Simulation summary

* RbK3Sn2I12 (P1): rSCAN (remark: doubtful: it includes the strain energy of another functional's geometry) mixing enthalpy with respect to P21/c K$_{2}$SnI$_{6}$ and P21/c Rb$_{2}$SnI$_{6}$ 1.116 meV per atom